First-principles data

1. Ni5SiAs (P4/mmm), -0.5% uniaxial strain along [001]: HSE06 hybrid DFT volume 11.5 Å³ per atom